Calculated properties

wurtzite gallium nitride (#186), pair made of a Ga vacancy and a substitutional Cd impurity at the Ga site (V$_{Ga}$–Cd$_{Ga}$), total magnetization (μB): 0 for q = 0, 1 for q = -1, metastable minimum for q = -1 | r²SCAN (remark: the same atoms are lower as another defect; a lower electronic state was found; such barriers missed their lab check, and real ones can be far lower) | ΔE$_{b}$ for electron capture, q = 0 (classical, from potential energy curves along the configuration coordinate): 0.02 eV | ΔE$_{b}$ for e⁻ capture (Marcus), initial charge state 0: 0.03 eV | height of the crossing point above the initial-state minimum in the configuration coordinate diagram, hole capture at q = -1: 0.17 eV | nonradiative hole capture barrier in the Marcus approximation, charge state -1 before capture: 0.06 eV
alpha-alumina (#167), interstitial Fe (Fe$_{i}$), total magnetization (μB): 2 for q = +2, 3 for q = +1, metastable minimum for q = +2 | DD-r²SCAN (remark: a lower electronic state was found; from an extrapolated curve; such barriers missed their lab check, and real ones can be far lower) | height of the crossing point above the initial-state minimum in the configuration coordinate diagram, hole capture at q = +1: 2.37 eV
monoclinic HfO2 (P21/c), N on O's site next to a vacancy of O, on the O site with 4 Hf neighbours at a mean 2.20 Å and the O site with 3 Hf neighbours at a mean 2.08 Å, net spin 0 μB at charge +1 and 1 μB at charge 0 | DD-r²SCAN (remark: the host also self-traps holes; such barriers missed their lab check, and real ones can be far lower) | height of the crossing point above the initial-state minimum in the configuration coordinate diagram, hole capture at q = 0: 2.49 eV | nonradiative hole capture barrier in the Marcus approximation, charge state 0 before capture: 2.19 eV
4H-silicon carbide, pair made of a substitutional Sc impurity at the Si site and a substitutional As impurity at the Si site (Sc$_{Si}$–As$_{Si}$), Si_h–Si_k site pair, M(q = +1) = 1 μ_B, M(q = 0) = 0 μ_B | HISS (remark: such barriers missed their lab check, and real ones can be far lower) | height of the crossing point above the initial-state minimum in the configuration coordinate diagram, hole capture at q = 0: 0.00 eV | nonradiative hole capture barrier in the Marcus approximation, charge state 0 before capture: 0.00 eV